With GGA-PBE, we obtain for gallium at the aluminum position in MoNiCuAl [Pmmm] (Ga doping level: 25%) a N(E) within ~0.4 eV of E$_F$ of 0.961 states/eV per atom.
With DFT-LDA, we obtain for copper at the silicon position (10-fold site) in CoNiSi$_4$ [R$\bar{3}$m] (1 out of 16) a N(E) within ~0.4 eV of E$_F$ of 0.318 states/eV per atom.
Calculations on a neutral tellurium vacancy defect (next to 3 Re) in MoRe$_3$S$_4$Te$_4$ [R3m] (supercell of 24 atoms) with GGA-PBE (remark: doubtful) yield a N(E) within ~0.4 eV of E$_F$ of 0.326 states/eV per atom.
Calculations on LiMgAg$_2$ [P4/mmm] with r²SCAN yield a N(E) within ~0.4 eV of E$_F$ of 0.326 states/eV per atom and a max. Γ phonon freq. (computed cell) of 327.8 cm⁻¹.
With GGA-PBEsol, we obtain for phosphorus at the nitrogen position in ZrN [P6$_3$/mmc] (P doping level: 25%) a N(E) within ~0.4 eV of E$_F$ of 0.442 states/eV per atom.
With r²SCAN, we obtain for IrCu [R-3m] a N(E) within ~0.4 eV of E$_F$ of 0.961 states/eV per atom.
With r²SCAN, we obtain for ordered Ta$_{0.5}$Nb$_{0.5}$N [Amm2] (ε$_{biaxial}$ = +3%, strain plane (11$\bar{2}$0)) a N(E) within ~0.4 eV of E$_F$ of 0.160 states/eV per atom.
Calculations on aluminum at the tin position in Ni$_4$AuCuSn$_2$ [R$\bar{3}$m] (1 out of 8) with r²SCAN yield a N(E) within ~0.4 eV of E$_F$ of 0.524 states/eV per atom.
Calculations on oxygen at the nitrogen position in δ-HfN (1 out of 16) with vdW-DF-cx yield a N(E) within ~0.4 eV of E$_F$ of 0.291 states/eV per atom.
Calculations on Hg substituting for In in In [Fm-3m] (1 in 27) with GGA-PBE yield a N(E) within ~0.4 eV of E$_F$ of 0.428 states/eV per atom.
Calculations on W3Mo5 [Pmmm] with r²SCAN yield a N(E) within ~0.4 eV of E$_F$ of 0.524 states/eV per atom.
Calculations on TiRuO4 [Cmmm] with optB86b-vdW yield a N(E) within ~0.4 eV of E$_F$ of 0.569 states/eV per atom, a spin polarization near E$_F$ of -31.52 % and a maximum local spin moment of 0.811 μ_B.
With GGA-PBEsol, we obtain for In substituting for Si (site 1 of 5) in SnSi5Ge5C [Pm] (1 in 10) a N(E) within ~0.4 eV of E$_F$ of 0.125 states/eV per atom.
With GGA-PBEsol, we obtain for Zr$_3$HfCr$_2$N$_6$ [P$\bar{6}$2m] a N(E) within ~0.4 eV of E$_F$ of 0.586 states/eV per atom, a spin polarization near E$_F$ of 26.11 %, a maximum local spin moment of 1.153 μ_B and a mixing energy relative to ZrHfN$_2$ and ZrCrN$_2$ in the P$\bar{6}$m2 structure of 0.190 meV/atom.
With GGA-PBE, we obtain for InGa$_2$P$_2$Sb [P3m1] a N(E) within ~0.4 eV of E$_F$ of 0.155 states/eV per atom.
With optB88-vdW, we obtain for Bi substituting for Ge in IrPdGe [P4/nmm] (1 in 8) a N(E) within ~0.4 eV of E$_F$ of 0.672 states/eV per atom.
With GGA-PBE, we obtain for a neutral interstitial hydrogen atom in Hf$_2$Si [I4/mcm] (supercell of 24 atoms) a N(E) within ~0.4 eV of E$_F$ of 0.391 states/eV per atom.
With DFT-LDA, we obtain for GaBNSb [R3m] a N(E) within ~0.4 eV of E$_F$ of 0.124 states/eV per atom.
Calculations on MoAl$_{12}$ [Im$\bar{3}$] with GGA-PBE yield a N(E) within ~0.4 eV of E$_F$ of 0.319 states/eV per atom.
Calculations on S substituting for P in LaNi2P2 [I4/mmm] (10% S) with r²SCAN yield a N(E) within ~0.4 eV of E$_F$ of 0.614 states/eV per atom.
Calculations on a neutral native tellurium interstitial in WSTe [P3m1] (supercell of 36 atoms) with GGA-PBE yield a N(E) within ~0.4 eV of E$_F$ of 0.088 states/eV per atom.
With GGA-PBEsol, we obtain for B substituting for C (next to 4 V and 2 W) in WVC2 [Pmm2] (12.5% B) a N(E) within ~0.4 eV of E$_F$ of 0.733 states/eV per atom.
Calculations on Co$_4$C [Pm$\bar{3}$m] with PW91 yield a N(E) within ~0.4 eV of E$_F$ of 1.349 states/eV per atom, a spin polarization near E$_F$ of -54.82 % and a maximum local spin moment of 2.003 μ_B.
With r²SCAN, we obtain for a neutral barium vacancy defect in BaPtP [P2$_1$3] (supercell of 24 atoms) a N(E) within ~0.4 eV of E$_F$ of 0.368 states/eV per atom.